First-principles data

Q: What does r2SCAN meta-GGA give for YTiCo$_{4}$ (space group F-43m)?
A: The fractional change in magnetic moment per fractional change in volume is 1.45 and the bulk modulus is 137 GPa.

Q: What does r2SCAN meta-GGA give for CuNi$_{2}$Se$_{4}$ (space group Cmmm)?
A: The fractional change in magnetic moment per fractional change in volume is 6.22 and the bulk modulus is 84.4 GPa.

Q: What does r2SCAN meta-GGA give for VFe$_{2}$Pd$_{6}$ (space group Fmmm)?
A: The fractional change in magnetic moment per fractional change in volume is 0.56 and the bulk modulus is 170 GPa.

Q: What does r2SCAN meta-GGA give for ordered Hf$_{0.5}$Ti$_{0.5}$Mn (space group P4/mmm)?
A: The fractional change in magnetic moment per fractional change in volume is 1.29 and the bulk modulus is 75.6 GPa.

Task: estimate the r²SCAN+rVV10 result for Ba$_{4}$MnP$_{4}$ (space group P4$_{2}$/nmc).
Answer: fractional change in magnetic moment per fractional change in volume 0.73 and bulk modulus 42.4 GPa

Task: estimate the r2SCAN meta-GGA result for Y$_{2}$MnInC (space group P4/mmm).
Answer: fractional change in magnetic moment per fractional change in volume 0.56 and bulk modulus 87.4 GPa

Task: estimate the r2SCAN meta-GGA result for Sc10In3Te3 (space group P-62m).
Answer: fractional change in magnetic moment per fractional change in volume 0.96 and bulk modulus 72.3 GPa

Task: estimate the r2SCAN meta-GGA result for La$_{2}$YNi$_{9}$ (space group R-3m).
Answer: fractional change in magnetic moment per fractional change in volume 3.59 and bulk modulus 126 GPa

Task: estimate the r2SCAN meta-GGA result for Co$_{4}$CuAl$_{5}$ (space group P4/mmm).
Answer: fractional change in magnetic moment per fractional change in volume 3.96 and bulk modulus 166 GPa

Task: estimate the r2SCAN meta-GGA result for Ti$_{2}$Fe$_{3}$Sn (space group P6$_{3}$/mmc).
Answer: fractional change in magnetic moment per fractional change in volume 1.54 and bulk modulus 123 GPa

Task: estimate the r2SCAN meta-GGA result for LaSc$_{2}$Zn (space group P4/mmm).
Answer: fractional change in magnetic moment per fractional change in volume 0.55 and bulk modulus 50.2 GPa

Q: What does r2SCAN meta-GGA give for the cerium palladium silicide CePd2Si2 (space group I4/mmm)?
A: The fractional change in magnetic moment per fractional change in volume is 1.54 and the bulk modulus is 124 GPa.

Q: What does r2SCAN meta-GGA give for Ta6CoRu5 (space group C2/m)?
A: The fractional change in magnetic moment per fractional change in volume is 1.10 and the bulk modulus is 256 GPa.

Q: What does r2SCAN meta-GGA give for K$_{3}$Cu$_{2}$MgF$_{9}$ (space group P4/mmm)?
A: The fractional change in magnetic moment per fractional change in volume is 0.03 and the bulk modulus is 84.4 GPa.

Task: estimate the r2SCAN meta-GGA result for Zr$_{6}$RhCu$_{5}$ (space group Cmmm).
Answer: fractional change in magnetic moment per fractional change in volume 4.34 and bulk modulus 131 GPa

Q: What does r2SCAN meta-GGA give for LaFe$_{4}$Si (space group Cmmm)?
A: The fractional change in magnetic moment per fractional change in volume is 0.76 and the bulk modulus is 108 GPa.

Q: What does r2SCAN meta-GGA give for Sc$_{8}$Te$_{3}$ (space group C2/m)?
A: The fractional change in magnetic moment per fractional change in volume is 1.73 and the bulk modulus is 70.1 GPa.

Task: estimate the r2SCAN meta-GGA result for TiV3Mo3 (space group P-1).
Answer: fractional change in magnetic moment per fractional change in volume 8.87 and bulk modulus 192 GPa

Q: What does r2SCAN meta-GGA give for Sc$_{4}$FeAl$_{3}$ (space group P4/mmm)?
A: The fractional change in magnetic moment per fractional change in volume is 1.53 and the bulk modulus is 79.8 GPa.

Q: What does r²SCAN+U give for V$_{2}$O(BO$_{3}$) (space group P2$_{1}$/c)?
A: The fractional change in magnetic moment per fractional change in volume is 0.26 and the bulk modulus is 166 GPa.

Q: What does r2SCAN meta-GGA give for Sc$_{3}$Co$_{2}$ZnIn$_{3}$ (space group P-6)?
A: The fractional change in magnetic moment per fractional change in volume is 1.98 and the bulk modulus is 91.0 GPa.

Task: estimate the r2SCAN meta-GGA result for Fe$_{14}$ZnAl (space group P4/mmm).
Answer: fractional change in magnetic moment per fractional change in volume 0.61 and bulk modulus 165 GPa

Q: What does r2SCAN meta-GGA give for Zr$_{4}$Fe$_{2}$In$_{5}$ (space group P2/m)?
A: The fractional change in magnetic moment per fractional change in volume is 1.88 and the bulk modulus is 93.4 GPa.

Q: What does r2SCAN meta-GGA give for Nb2Co21B6 (space group Fm-3m)?
A: The fractional change in magnetic moment per fractional change in volume is 1.49 and the bulk modulus is 243 GPa.